Simulation summary

- Ni2Cu5Sn4Ge2Sb2 [P-3m1]: r²SCAN magnetic moment 0.00 μB per atom
- Ta3Co2Si [Fd-3m]: r²SCAN magnetic moment 0.34 μB per atom
- Sr16UTa6TcO24N8 [P2]: r²SCAN magnetic moment 0.00 μB per atom
- W26C27 [Amm2]: r²SCAN magnetic moment 0.00 μB per atom